Relaxed structures from a DFT study of the reaction O-H* + Ti(C5Me5)(OMe)3 → O-Ti(C5Me5)(OMe)2* + MeOH (first ligand exchange) on hydroxylated α-Al2O3(0001), with 15.3 bridging OH per nm²

They can include metastable forms, forms that only their symmetry keeps from distorting, and reference structures, such as a clean host or a free molecule. Many lattices were held, and may come from another functional. Learned potentials proposed many of the starting structures, and made any amorphous part.

A slab (49 Al, 13 C, 45 H, 87 O and 1 Ti atoms), relaxed in r2SCAN+rVV10 with the first 35 atoms held:
195
Lattice="12.5758 0 0 -6.2879 10.891 0 0 0 27.5" pbc="T T F"
Al 0.001 0 6
Al 8.085 1.556 6
Al 3.594 3.112 6
Al -0.897 4.668 6
Al 7.187 6.224 6
Al 2.696 7.78 6
Al -1.796 9.335 6
O 11.002 0.59 6.137
O 1.299 1.069 6.137
O 3.871 1.453 6.137
O 6.511 2.146 6.137
O 9.383 2.625 6.137
O -0.621 3.009 6.137
O 2.019 3.702 6.137
O 4.892 4.181 6.137
O 7.464 4.565 6.137
O -2.472 5.258 6.137
O 0.401 5.737 6.137
O 2.972 6.121 6.137
O 5.612 6.814 6.137
O -4.091 7.293 6.137
O -1.519 7.677 6.137
O 1.121 8.369 6.137
O 3.994 8.848 6.137
O 6.565 9.233 6.137
O -3.37 9.925 6.137
O -0.498 10.404 6.137
O 2.074 10.789 6.137
Al 5.391 1.038 7.002
Al 0.899 2.594 7.002
Al 8.984 4.149 7.002
Al 4.492 5.705 7.002
Al 0.001 7.261 7.002
Al -4.491 8.817 7.002
Al 3.594 10.373 7.002
Al 2.695 0.519 7.279
Al 10.78 2.075 7.279
Al 6.289 3.631 7.278
Al 1.798 5.187 7.279
Al -2.694 6.742 7.278
Al 5.389 8.298 7.28
Al 0.9 9.854 7.279
O 4.275 0.067 8.278
O 6.788 0.559 8.276
O 9.6 0.932 8.278
O -0.215 1.622 8.281
O 2.296 2.115 8.278
O 5.108 2.488 8.278
O 7.87 3.178 8.279
O 10.382 3.671 8.278
O 0.616 4.043 8.278
O 3.377 4.732 8.278
O 5.889 5.225 8.276
O 8.7 5.599 8.277
O -1.115 6.29 8.279
O 1.396 6.783 8.275
O 4.208 7.154 8.278
O 6.971 7.847 8.278
O -3.094 8.339 8.276
O -0.283 8.712 8.276
O 2.48 9.401 8.28
O 4.991 9.894 8.278
O -4.775 10.268 8.279
Al 8.089 1.554 9.149
Al 3.594 3.111 9.149
Al -0.894 4.668 9.149
Al 7.186 6.222 9.146
Al -1.794 9.334 9.145
Al 2.694 7.776 9.155
Al -6.288 10.89 9.153
Al 5.389 1.04 9.604
Al 0.896 2.595 9.609
Al 8.982 4.149 9.605
Al 4.486 5.708 9.61
Al 0.001 7.261 9.607
Al -4.497 8.819 9.607
Al 3.593 10.368 9.61
O 8.362 0.122 10.461
O 11.187 0.478 10.466
O 1.11 0.964 10.466
O 3.868 1.677 10.456
O 6.7 2.033 10.462
O 9.197 2.521 10.463
O -0.622 3.232 10.464
O 2.202 3.588 10.472
O 4.706 4.076 10.461
O 7.465 4.789 10.459
O -2.289 5.145 10.466
O 0.21 5.628 10.459
O 2.961 6.339 10.453
O 5.8 6.699 10.462
O 8.302 7.187 10.458
O -1.52 7.903 10.458
O 1.304 8.26 10.46
O 3.803 8.737 10.466
O 6.561 9.457 10.464
O -3.187 9.813 10.464
O -0.686 10.303 10.459
Al 2.694 0.519 11.378
Al 10.781 2.072 11.383
Al 6.292 3.63 11.375
Al 1.797 5.187 11.398
Al -2.692 6.742 11.377
Al 5.382 8.293 11.399
Al 0.902 9.85 11.376
Al 12.553 0.017 11.723
Al 8.063 1.575 11.716
Al 3.577 3.132 11.714
Al -0.919 4.687 11.714
Al 7.167 6.244 11.707
Al 2.674 7.788 11.729
Al -1.82 9.358 11.709
O 5.125 2.644 12.542
O 4.218 7.325 12.548
O 6.949 0.439 12.617
H 4.826 0.603 12.63
O 9.604 1.106 12.567
O -0.422 1.541 12.631
O 2.458 1.995 12.611
O 7.662 3.098 12.626
O -2.041 3.555 12.611
H 8.421 3.71 12.645
O 0.613 4.222 12.583
O 3.175 4.645 12.629
O 6.051 5.112 12.612
H 3.912 5.28 12.649
O 8.707 5.771 12.566
O -1.314 6.217 12.62
O 1.536 6.664 12.581
H -0.549 6.822 12.605
O 6.779 7.774 12.605
O -2.936 8.222 12.608
H 7.527 8.399 12.617
O -0.283 8.891 12.563
O 2.266 9.318 12.626
O 5.127 9.784 12.593
H 3.037 9.913 12.645
O -4.766 10.435 12.565
O -2.217 10.879 12.624
H 0.331 2.159 12.656
H 7.395 0.127 13.411
H 2.881 1.683 13.417
H -1.615 3.26 13.421
H 6.479 4.802 13.416
H -2.505 7.922 13.414
H 9.766 1.388 13.467
H 5.323 2.857 13.453
H 0.757 4.57 13.466
H 8.862 6.065 13.465
H 1.793 6.476 13.497
H 4.362 7.307 13.503
H -0.142 9.218 13.452
H 5.433 9.486 13.453
H -4.608 10.705 13.471
H 2.297 3.664 14.664
H 6.441 7.336 14.714
H -0.152 7.297 14.822
H 4.842 4.163 14.876
H 1.085 8.553 15.105
O 1.686 6.596 15.404
O 4.601 6.748 15.393
C 0.686 7.594 15.463
C 1.831 3.501 15.641
H 0.8 3.86 15.588
C 5.981 6.923 15.618
H 4.668 2.584 15.663
H 1.783 2.417 15.809
C 4.926 3.636 15.834
H 6.465 5.963 15.844
H 5.968 3.671 16.158
Ti 3.167 6.478 16.514
H 6.158 7.602 16.465
H 0.318 7.723 16.49
C 2.582 4.182 16.732
C 3.997 4.242 16.834
H 0.012 5.184 17.182
O 3.064 8.034 17.413
C 2.027 4.874 17.846
H 2.48 9.941 17.849
H 6.475 4.906 17.906
C 4.325 4.979 18.004
C 0.57 5.059 18.113
C 2.707 8.995 18.355
H 0.147 4.192 18.634
C 5.681 5.255 18.568
C 3.105 5.365 18.63
H 0.38 5.937 18.735
H 5.85 6.322 18.746
H 1.821 8.69 18.927
H 3.528 9.174 19.06
H 5.807 4.747 19.531
C 3.015 6.082 19.934
H 3.764 6.874 20.013
H 2.033 6.533 20.088
H 3.189 5.389 20.767

A slab (49 Al, 13 C, 45 H, 87 O and 1 Ti atoms), relaxed in r2SCAN+rVV10 with the first 35 atoms held:
195
Lattice="12.5758 0 0 -6.2879 10.891 0 0 0 27.5" pbc="T T F"
Al 0.001 0 6
Al 8.085 1.556 6
Al 3.594 3.112 6
Al -0.897 4.668 6
Al 7.187 6.224 6
Al 2.696 7.78 6
Al -1.796 9.335 6
O 11.002 0.59 6.137
O 1.299 1.069 6.137
O 3.871 1.453 6.137
O 6.511 2.146 6.137
O 9.383 2.625 6.137
O -0.621 3.009 6.137
O 2.019 3.702 6.137
O 4.892 4.181 6.137
O 7.464 4.565 6.137
O -2.472 5.258 6.137
O 0.401 5.737 6.137
O 2.972 6.121 6.137
O 5.612 6.814 6.137
O -4.091 7.293 6.137
O -1.519 7.677 6.137
O 1.121 8.369 6.137
O 3.994 8.848 6.137
O 6.565 9.233 6.137
O -3.37 9.925 6.137
O -0.498 10.404 6.137
O 2.074 10.788 6.137
Al 5.39 1.038 7.002
Al 0.899 2.594 7.002
Al 8.984 4.149 7.002
Al 4.492 5.705 7.002
Al 0.001 7.261 7.002
Al -4.49 8.817 7.002
Al 3.594 10.373 7.002
Al 2.696 0.519 7.278
Al 10.779 2.075 7.28
Al 6.289 3.63 7.279
Al 1.797 5.187 7.279
Al -2.694 6.742 7.28
Al 5.39 8.299 7.278
Al 0.899 9.855 7.279
O 4.274 0.068 8.279
O 6.786 0.56 8.275
O 9.598 0.932 8.278
O -0.216 1.623 8.279
O 2.296 2.115 8.277
O 5.106 2.489 8.276
O 7.87 3.178 8.28
O 10.381 3.67 8.279
O 0.615 4.044 8.28
O 3.377 4.734 8.279
O 5.89 5.226 8.276
O 8.702 5.599 8.278
O -1.114 6.29 8.281
O 1.397 6.782 8.278
O 4.209 7.155 8.278
O 6.972 7.846 8.279
O -3.092 8.338 8.278
O -0.282 8.71 8.278
O 2.478 9.4 8.278
O 4.991 9.893 8.276
O -4.774 10.267 8.276
Al 0 -0.001 9.146
Al 3.595 3.111 9.146
Al 7.19 6.221 9.148
Al 2.695 7.779 9.15
Al -1.792 9.335 9.149
Al 8.085 1.553 9.154
Al -0.898 4.666 9.154
Al 5.391 1.036 9.607
Al 0.892 2.594 9.608
Al 8.982 4.145 9.61
Al 4.49 5.708 9.604
Al -0.002 7.262 9.61
Al -4.491 8.817 9.604
Al 3.587 10.377 9.61
O 8.352 0.117 10.452
O 11.189 0.478 10.463
O 1.114 0.963 10.46
O 3.873 1.68 10.462
O 6.692 2.04 10.459
O 9.193 2.514 10.469
O -0.625 3.232 10.466
O 2.203 3.589 10.464
O 4.704 4.08 10.461
O 7.464 4.79 10.461
O -2.287 5.144 10.469
O 0.212 5.632 10.467
O 2.968 6.344 10.457
O 5.803 6.701 10.458
O 8.3 7.189 10.464
O -1.52 7.899 10.465
O 1.303 8.254 10.474
O 3.805 8.742 10.459
O 6.566 9.457 10.456
O -3.187 9.811 10.464
O -0.689 10.293 10.456
Al 2.698 0.516 11.377
Al 10.772 2.07 11.402
Al 6.292 3.628 11.378
Al 1.796 5.186 11.378
Al -2.693 6.74 11.384
Al 5.392 8.299 11.369
Al 0.898 9.855 11.399
Al 12.556 0.019 11.709
Al 8.058 1.566 11.727
Al 3.569 3.132 11.71
Al -0.92 4.684 11.724
Al 7.166 6.246 11.715
Al 2.677 7.8 11.717
Al -1.817 9.352 11.714
O 4.231 7.308 12.533
O 6.918 0.443 12.564
H 4.84 0.59 12.606
O 9.602 1.101 12.553
O -0.412 1.544 12.617
O 2.452 1.996 12.607
H 0.338 2.167 12.633
O 5.104 2.68 12.585
O 7.656 3.095 12.627
O -2.054 3.558 12.602
H 8.427 3.691 12.646
O 0.625 4.211 12.566
O 3.173 4.655 12.623
O 6.053 5.11 12.619
H 3.927 5.272 12.625
O 8.705 5.773 12.568
O -1.319 6.208 12.632
O 1.566 6.66 12.621
O 6.761 7.768 12.625
O -2.938 8.221 12.613
H 7.515 8.384 12.647
O -0.284 8.89 12.587
O 2.272 9.308 12.634
O 5.141 9.777 12.596
O -4.767 10.434 12.563
O -2.216 10.881 12.615
H -0.568 6.827 12.657
H 3.012 9.94 12.664
H 2.882 1.7 13.415
H 5.22 3.085 13.446
H 6.511 4.803 13.409
H 2.006 6.337 13.413
H 4.459 7.497 13.442
H -2.507 7.924 13.421
H 5.537 9.47 13.416
H 7.148 0.262 13.49
H 9.727 1.105 13.507
H -1.724 3.258 13.452
H 0.782 4.49 13.469
H 8.868 6.058 13.467
H -0.127 9.243 13.466
H -4.602 10.716 13.464
H 5.389 1.253 14.64
H 11.724 0.764 14.657
H 3.16 8.198 14.765
H 0.835 7.948 14.874
O 7.005 0.178 15.287
O 9.904 0.253 15.455
C 11.308 0.274 15.543
C 5.708 0.681 15.517
H 5.422 10.143 15.601
H -1.299 10.756 15.663
H 7.954 2.65 15.759
H 3.299 6.757 15.786
C 3.479 7.839 15.751
H 4.558 7.992 15.841
H -0.566 8.516 15.788
C 0.388 7.988 15.872
H 0.16 6.955 16.165
H 11.632 0.813 16.444
H 5.693 1.327 16.405
Ti 2.125 10.804 16.45
H 9.462 2.938 16.649
C 8.401 2.684 16.764
C 2.722 8.551 16.824
C 1.299 8.636 16.861
H 7.912 3.48 17.338
O 8.256 1.456 17.459
H 5.344 8.952 17.629
H -1.198 9.451 17.747
C 3.238 9.27 17.938
C 0.94 9.42 17.99
C 4.666 9.393 18.36
C -0.434 9.769 18.458
H 4.97 10.433 18.509
H -0.545 10.846 18.619
C 2.136 9.811 18.651
H 4.828 8.873 19.311
H -0.649 9.279 19.415
H 7.991 0.703 19.752
C 2.192 10.626 19.896
H 3.221 10.819 20.203
H 1.687 10.11 20.72

A slab (49 Al, 12 C, 41 H, 86 O and 1 Ti atoms), relaxed in r2SCAN+rVV10 with the first 35 atoms held:
189
Lattice="12.5758 0 0 -6.2879 10.891 0 0 0 27.5" pbc="T T F"
Al 0.001 0 6
Al 8.085 1.556 6
Al 3.594 3.112 6
Al -0.897 4.668 6
Al 7.187 6.224 6
Al 2.696 7.78 6
Al -1.796 9.335 6
O 11.002 0.59 6.137
O 1.299 1.069 6.137
O 3.871 1.453 6.137
O 6.511 2.146 6.137
O 9.383 2.625 6.137
O -0.621 3.009 6.137
O 2.019 3.702 6.137
O 4.892 4.181 6.137
O 7.464 4.565 6.137
O -2.472 5.258 6.137
O 0.401 5.737 6.137
O 2.972 6.121 6.137
O 5.612 6.814 6.137
O -4.091 7.293 6.137
O -1.519 7.677 6.137
O 1.121 8.369 6.137
O 3.994 8.848 6.137
O 6.565 9.233 6.137
O -3.37 9.925 6.137
O -0.498 10.404 6.137
O 2.074 10.789 6.137
Al 5.391 1.038 7.002
Al 0.899 2.594 7.002
Al 8.984 4.149 7.002
Al 4.492 5.705 7.002
Al 0.001 7.261 7.002
Al -4.491 8.817 7.002
Al 3.594 10.373 7.002
Al 2.696 0.518 7.275
Al 10.779 2.074 7.278
Al 6.289 3.63 7.278
Al 1.798 5.19 7.283
Al -2.693 6.742 7.277
Al 5.388 8.3 7.282
Al 0.901 9.854 7.28
O 4.278 0.064 8.274
O 6.79 0.561 8.275
O 9.599 0.934 8.277
O -0.213 1.624 8.275
O 2.297 2.114 8.273
O 5.107 2.488 8.277
O 7.869 3.18 8.279
O 10.38 3.671 8.273
O 0.619 4.046 8.279
O 3.374 4.738 8.289
O 5.885 5.225 8.276
O 8.699 5.599 8.274
O -1.107 6.286 8.276
O 1.407 6.782 8.289
O 4.199 7.149 8.297
O 6.968 7.847 8.274
O -3.094 8.339 8.268
O -0.274 8.708 8.277
O 2.477 9.404 8.285
O 4.99 9.894 8.275
O -4.772 10.269 8.273
Al 0.001 0 9.146
Al 3.593 3.107 9.144
Al -0.896 4.665 9.143
Al 7.182 6.224 9.136
Al -1.79 9.329 9.143
Al 8.088 1.554 9.153
Al 2.692 7.791 9.185
Al 5.394 1.029 9.602
Al 0.895 2.591 9.603
Al 8.98 4.15 9.601
Al 4.478 5.709 9.616
Al 0.011 7.261 9.614
Al -4.49 8.823 9.597
Al 3.592 10.375 9.613
O -0.624 3.238 10.447
O 8.301 7.187 10.442
O -1.53 7.891 10.431
O 6.571 9.468 10.443
O -0.679 10.292 10.448
O 8.362 0.126 10.464
O 11.191 0.493 10.454
O 1.119 0.964 10.458
O 3.871 1.663 10.453
O 6.697 2.035 10.457
O 9.192 2.527 10.464
O 2.206 3.572 10.465
O 4.698 4.07 10.463
O 7.459 4.796 10.455
O -2.285 5.145 10.452
O 0.233 5.646 10.486
O 2.962 6.321 10.543
O 5.794 6.71 10.462
O 1.325 8.229 10.495
O 3.802 8.742 10.464
O -3.18 9.805 10.456
Al 2.703 0.493 11.377
Al 10.779 2.082 11.378
Al 6.287 3.632 11.357
Al 1.806 5.142 11.421
Al -2.693 6.74 11.359
Al 5.398 8.339 11.378
Al 0.909 9.845 11.391
Al -0.009 0.044 11.714
Al 8.057 1.582 11.727
Al 3.568 3.077 11.706
Al -0.914 4.693 11.703
Al 7.181 6.268 11.688
Al -1.801 9.342 11.707
Al 2.702 7.767 11.801
O 5.128 2.665 12.541
O 0.622 4.238 12.548
O -0.259 8.886 12.492
O 5.131 9.827 12.548
O 6.93 0.452 12.601
H 4.855 0.554 12.633
O 9.603 1.124 12.568
O -0.413 1.566 12.618
O 2.448 1.962 12.604
H 0.335 2.19 12.636
O 7.642 3.126 12.615
O -2.039 3.567 12.599
H 8.399 3.739 12.639
O 3.154 4.569 12.646
O 5.997 5.163 12.575
O 8.697 5.763 12.554
O -1.334 6.217 12.602
H -0.611 6.867 12.601
O 4.287 7.457 12.62
O 6.793 7.784 12.598
O -2.938 8.214 12.588
H 7.545 8.403 12.628
O 2.292 9.337 12.625
H 3.055 9.944 12.615
O -4.763 10.422 12.552
O -2.212 10.861 12.617
H 3.969 5.081 12.661
H 4.683 6.6 12.805
O 1.71 6.705 12.955
H 7.267 0.108 13.434
H 2.849 1.672 13.427
H -1.62 3.266 13.41
H 6.371 4.86 13.409
H 8.857 6.067 13.448
H -2.544 7.927 13.417
H -0.044 8.753 13.436
H 5.375 9.486 13.409
H 9.768 1.383 13.475
H 5.355 2.779 13.463
H 0.685 4.587 13.455
H -4.6 10.67 13.462
H 5.384 6.371 14.739
H 4.537 4.813 14.778
Ti 1.459 6.761 14.765
H 3.679 9.558 14.797
O 0.152 8.097 14.906
H 5.057 8.456 14.931
O 0.371 5.31 14.953
H -1.671 8.991 15.144
H -0.175 3.358 15.255
H -1.494 4.559 15.319
C 4.791 5.702 15.362
H -1.621 7.247 15.541
C 4.204 8.873 15.469
C -0.444 4.372 15.585
C -1.062 8.194 15.594
H 2.475 3.7 15.93
C 3.572 6.377 15.888
C 3.323 7.776 15.96
H 5.422 5.376 16.201
H 4.584 9.457 16.317
H 1.23 9.822 16.31
H -0.347 4.411 16.675
C 2.586 5.717 16.668
H -0.911 8.445 16.651
C 2.197 7.971 16.806
C 2.561 4.24 16.879
C 1.741 6.704 17.246
C 1.664 9.312 17.177
H 3.489 3.904 17.358
H 1.731 3.927 17.515
H 2.466 9.95 17.564
H -0.374 6.428 17.688
H 0.89 9.247 17.944
C 0.602 6.458 18.184
H 0.726 5.509 18.712
H 0.549 7.243 18.943

A slab (49 Al, 12 C, 41 H, 86 O and 1 Ti atoms), relaxed in r2SCAN+rVV10 with the first 35 atoms held:
189
Lattice="12.5758 0 0 -6.2879 10.891 0 0 0 27.5" pbc="T T F"
Al 0.001 0 6
Al 8.085 1.556 6
Al 3.594 3.112 6
Al -0.897 4.668 6
Al 7.187 6.224 6
Al 2.696 7.78 6
Al -1.796 9.335 6
O 11.002 0.59 6.137
O 1.299 1.069 6.137
O 3.871 1.453 6.137
O 6.511 2.146 6.137
O 9.383 2.625 6.137
O -0.621 3.009 6.137
O 2.019 3.702 6.137
O 4.892 4.181 6.137
O 7.464 4.565 6.137
O -2.472 5.258 6.137
O 0.401 5.737 6.137
O 2.972 6.121 6.137
O 5.612 6.814 6.137
O -4.091 7.293 6.137
O -1.519 7.677 6.137
O 1.121 8.369 6.137
O 3.994 8.848 6.137
O 6.565 9.233 6.137
O -3.37 9.925 6.137
O -0.498 10.404 6.137
O 2.074 10.789 6.137
Al 5.391 1.038 7.002
Al 0.899 2.594 7.002
Al 8.984 4.149 7.002
Al 4.492 5.705 7.002
Al 0.001 7.261 7.002
Al -4.491 8.817 7.002
Al 3.594 10.373 7.002
Al 2.696 0.519 7.276
Al 10.78 2.074 7.277
Al 6.289 3.631 7.278
Al 1.798 5.19 7.282
Al -2.694 6.742 7.277
Al 5.389 8.298 7.282
Al 0.9 9.854 7.28
O 4.276 0.067 8.274
O 6.789 0.56 8.274
O 9.6 0.931 8.277
O -0.214 1.623 8.277
O 2.298 2.116 8.275
O 5.108 2.488 8.276
O 7.871 3.177 8.277
O 10.382 3.67 8.273
O 0.619 4.047 8.279
O 3.374 4.738 8.289
O 5.887 5.225 8.273
O 8.702 5.599 8.273
O -1.109 6.286 8.278
O 1.402 6.784 8.286
O 4.199 7.15 8.295
O 6.968 7.846 8.275
O -3.095 8.34 8.27
O -0.277 8.71 8.277
O 2.476 9.402 8.284
O 4.99 9.893 8.276
O -4.774 10.268 8.273
Al 3.598 3.108 9.149
Al -0.895 4.665 9.144
Al 7.185 6.22 9.141
Al -1.794 9.333 9.144
Al -6.285 10.89 9.146
Al 8.088 1.553 9.151
Al 2.689 7.786 9.178
Al 5.392 1.035 9.604
Al 0.9 2.593 9.603
Al 8.984 4.147 9.601
Al 4.478 5.708 9.618
Al 0.001 7.265 9.612
Al -4.491 8.821 9.6
Al 3.59 10.371 9.609
O -0.618 3.239 10.449
O 7.469 4.788 10.45
O 8.294 7.186 10.448
O -1.537 7.896 10.433
O -0.686 10.297 10.447
O 8.36 0.121 10.461
O 11.191 0.479 10.462
O 1.116 0.966 10.459
O 3.876 1.678 10.458
O 6.701 2.033 10.46
O 9.199 2.519 10.459
O 2.209 3.578 10.465
O 4.71 4.075 10.46
O -2.283 5.144 10.455
O 0.23 5.65 10.486
O 2.944 6.337 10.523
O 5.799 6.699 10.456
O 1.312 8.24 10.494
O 3.802 8.743 10.464
O 6.568 9.461 10.451
O -3.187 9.817 10.456
Al 2.703 0.519 11.379
Al 10.785 2.078 11.37
Al 6.3 3.625 11.369
Al 1.804 5.141 11.407
Al -2.7 6.744 11.362
Al 5.395 8.306 11.366
Al 0.892 9.853 11.392
Al -0.013 0.03 11.713
Al 8.067 1.567 11.722
Al 3.589 3.125 11.716
Al -0.915 4.696 11.707
Al 7.165 6.245 11.702
Al -1.816 9.356 11.707
Al 2.667 7.788 11.783
O 4.256 7.333 12.52
O -0.276 8.89 12.497
O 6.927 0.45 12.593
H 4.838 0.58 12.645
O 9.618 1.097 12.556
O -0.413 1.556 12.617
O 2.455 2.003 12.603
H 0.346 2.168 12.638
O 5.128 2.657 12.561
O 7.677 3.096 12.62
O -2.033 3.555 12.597
H 8.439 3.702 12.634
O 0.624 4.258 12.556
O 3.176 4.644 12.618
O 6.073 5.093 12.601
H 3.895 5.299 12.624
O 8.707 5.769 12.556
O -1.335 6.225 12.602
H -0.613 6.876 12.596
O 6.782 7.771 12.609
O -2.955 8.226 12.581
H 7.547 8.375 12.618
O 2.282 9.349 12.627
O 5.17 9.782 12.606
H 3.02 9.984 12.615
O -4.762 10.443 12.56
O -2.221 10.875 12.617
O 1.689 6.76 12.984
H 7.238 0.12 13.439
H 2.854 1.713 13.428
H -1.601 3.229 13.392
H 6.549 4.767 13.372
H 8.855 6.083 13.449
H 4.41 7.521 13.445
H -2.579 7.961 13.424
H -0.081 8.794 13.448
H 5.623 9.463 13.393
H 9.782 1.342 13.467
H 5.301 2.923 13.465
H 0.702 4.586 13.468
H -4.591 10.714 13.462
H 4.965 5.671 14.462
H 3.908 9.421 14.59
H -1.613 4.748 14.836
Ti 1.411 6.813 14.78
H 5.54 7.276 14.883
O 0.331 5.36 14.985
O 0.087 8.138 14.951
H -1.739 7.189 15.143
C 4.99 6.409 15.262
H -1.753 8.975 15.282
H 3.339 4.009 15.405
H -0.474 3.55 15.519
C -0.739 4.617 15.488
C -1.189 8.063 15.524
C 3.71 9.355 15.661
C 3.639 6.749 15.795
H 3.03 10.175 15.901
H 5.595 5.993 16.08
C 3.119 8.044 16.066
H 4.651 9.542 16.195
C 3.032 4.322 16.409
H -1.009 4.931 16.502
C 2.816 5.798 16.456
H -1.139 7.977 16.618
H 2.121 3.772 16.659
H 0.767 9.623 16.791
C 2.024 7.889 16.962
H 3.813 4.007 17.113
C 1.839 6.51 17.206
C 1.253 9.015 17.561
H 0.725 4.841 17.97
C 0.851 5.91 18.149
H -0.136 6.378 18.087
H 1.912 9.674 18.136
H 0.48 8.653 18.242
H 1.192 6.023 19.185

A slab (49 Al, 12 C, 41 H, 86 O and 1 Ti atoms), relaxed in r2SCAN+rVV10 with the first 35 atoms held:
189
Lattice="12.5758 0 0 -6.2879 10.891 0 0 0 27.5" pbc="T T F"
Al 0.001 0 6
Al 8.085 1.556 6
Al 3.594 3.112 6
Al -0.897 4.668 6
Al 7.187 6.224 6
Al 2.696 7.78 6
Al -1.796 9.335 6
O 11.002 0.59 6.137
O 1.299 1.069 6.137
O 3.871 1.453 6.137
O 6.511 2.146 6.137
O 9.383 2.625 6.137
O -0.621 3.009 6.137
O 2.019 3.702 6.137
O 4.892 4.181 6.137
O 7.464 4.565 6.137
O -2.472 5.258 6.137
O 0.401 5.737 6.137
O 2.972 6.121 6.137
O 5.612 6.814 6.137
O -4.091 7.293 6.137
O -1.519 7.677 6.137
O 1.121 8.369 6.137
O 3.994 8.848 6.137
O 6.565 9.233 6.137
O -3.37 9.925 6.137
O -0.498 10.404 6.137
O 2.074 10.789 6.137
Al 5.391 1.038 7.002
Al 0.899 2.594 7.002
Al 8.984 4.149 7.002
Al 4.492 5.705 7.002
Al 0.001 7.261 7.002
Al -4.491 8.817 7.002
Al 3.594 10.373 7.002
Al 2.696 0.518 7.276
Al 10.779 2.074 7.277
Al 6.289 3.631 7.278
Al 1.798 5.19 7.282
Al -2.694 6.742 7.277
Al 5.389 8.298 7.282
Al 0.9 9.854 7.28
O 4.276 0.067 8.275
O 6.79 0.56 8.275
O 9.6 0.931 8.278
O -0.215 1.622 8.277
O 2.298 2.114 8.273
O 5.109 2.488 8.276
O 7.871 3.177 8.278
O 10.382 3.67 8.272
O 0.618 4.046 8.278
O 3.374 4.738 8.289
O 5.887 5.226 8.272
O 8.701 5.6 8.273
O -1.109 6.288 8.275
O 1.402 6.785 8.286
O 4.199 7.151 8.296
O 6.968 7.846 8.275
O -3.095 8.34 8.27
O -0.277 8.711 8.278
O 2.476 9.402 8.286
O 4.989 9.893 8.277
O -4.774 10.268 8.273
Al 3.598 3.106 9.146
Al -0.896 4.666 9.142
Al 7.185 6.221 9.141
Al -1.794 9.334 9.145
Al -6.286 10.888 9.146
Al 8.089 1.554 9.152
Al 2.69 7.787 9.181
Al 5.394 1.034 9.605
Al 0.896 2.589 9.6
Al 8.983 4.148 9.601
Al 4.48 5.709 9.617
Al 0.001 7.268 9.611
Al -4.491 8.821 9.6
Al 3.589 10.372 9.612
O -0.62 3.239 10.448
O 7.467 4.789 10.45
O 8.294 7.187 10.449
O -1.537 7.897 10.432
O 8.36 0.123 10.463
O 11.19 0.481 10.464
O 1.116 0.965 10.458
O 3.878 1.677 10.458
O 6.701 2.034 10.461
O 9.201 2.521 10.463
O 2.212 3.571 10.455
O 4.709 4.076 10.46
O -2.282 5.146 10.451
O 0.231 5.651 10.475
O 2.942 6.337 10.522
O 5.799 6.7 10.456
O 1.31 8.239 10.501
O 3.801 8.742 10.468
O 6.568 9.461 10.451
O -3.187 9.816 10.456
O -0.686 10.297 10.451
Al 2.704 0.518 11.378
Al 10.786 2.082 11.379
Al 6.3 3.628 11.371
Al 1.806 5.13 11.379
Al -2.699 6.744 11.359
Al 5.394 8.307 11.367
Al 0.892 9.855 11.398
Al -0.013 0.031 11.712
Al 8.068 1.571 11.724
Al 3.59 3.124 11.715
Al -0.914 4.7 11.704
Al 7.166 6.246 11.704
Al -1.817 9.355 11.71
Al 2.663 7.788 11.793
O 0.632 4.261 12.532
O 8.709 5.767 12.549
O 4.256 7.33 12.519
O -0.278 8.897 12.506
O 6.926 0.456 12.594
H 4.839 0.577 12.646
O 9.619 1.102 12.561
O -0.409 1.559 12.617
O 2.456 2.003 12.605
H 0.348 2.171 12.629
O 5.128 2.66 12.562
O 7.676 3.101 12.621
O -2.032 3.566 12.601
H 8.437 3.71 12.63
O 3.171 4.647 12.607
O 6.068 5.099 12.602
H 3.892 5.299 12.612
O -1.332 6.226 12.596
H -0.613 6.88 12.598
O 6.78 7.771 12.614
O -2.955 8.223 12.581
H 7.546 8.372 12.625
O 2.282 9.355 12.626
O 5.172 9.783 12.605
H 3.02 9.989 12.614
O -4.762 10.443 12.559
O -2.222 10.876 12.618
O 1.694 6.772 13.015
H 7.237 0.124 13.441
H 2.867 1.704 13.422
H -1.624 3.28 13.423
H 0.716 4.603 13.44
H 6.534 4.78 13.381
H 8.882 6.044 13.449
H 4.431 7.469 13.448
H -2.579 7.944 13.42
H 5.627 9.462 13.389
H 9.783 1.352 13.471
H 5.297 2.928 13.466
H -0.109 8.761 13.457
H -4.593 10.713 13.462
H 3.936 9.301 14.521
H 4.859 5.551 14.556
Ti 1.401 6.762 14.799
H 5.477 7.165 14.896
O -0.012 7.992 14.935
H 0.03 3.206 15.018
O 0.451 5.21 14.981
H -1.751 6.918 15.221
C 4.92 6.326 15.322
H -1.903 8.706 15.259
C -1.266 7.854 15.54
C -0.112 4.11 15.629
C 3.675 9.308 15.579
H 2.882 3.84 15.74
H 2.979 10.14 15.714
H -1.19 4.269 15.772
C 3.584 6.713 15.866
C 3.062 8.027 16.041
H 5.539 5.934 16.14
H 4.581 9.538 16.156
H 0.342 3.933 16.608
C 2.763 5.815 16.598
H -1.192 7.848 16.636
H 0.676 9.633 16.611
C 3.036 4.35 16.699
C 1.953 7.935 16.927
H 4.077 4.174 16.993
C 1.762 6.575 17.267
H 2.402 3.863 17.442
C 1.174 9.102 17.429
H -0.273 5.967 17.736
H 1.83 9.817 17.938
H 0.405 8.795 18.141
C 0.715 6.056 18.2
H 0.982 5.07 18.586
H 0.606 6.72 19.062
